DFT results

Q: What does PBEsol ΔSCF on r2SCAN+rVV10 geometries give for a Sb atom (bonded to 3 Br) of gaseous antimony tribromide (SbBr3) (isolated molecule) (remark: its lab check passed, but lacked some of these elements)?
A: The core-level Sb 3d5/2 binding-energy shift (relative to Sb bonded to 3 H in gaseous SbH3) is 1.60 eV.